Al4P3As (No. 6) by GW (G0W0 from PBEsol) → theoretical band gap 2.46 eV